Calculated properties

PBEsol on HSE06 geometries run on wurtzite GaN (P63mc), Ge on N's site, charge +1, spin 1, about C3v symmetry, nucleus: Ga with 4 N at 1.92 to 1.96 Å, 4.98 Å from the atom with the most spin, mean of 6 alike (remark: the isotropic part lacks core polarization) finished: Fermi contact term for ⁶⁹Ga = 12.8 MHz, ⁶⁹Ga anisotropic hyperfine parameter b (A∥ = a + 2b) = 2.37 MHz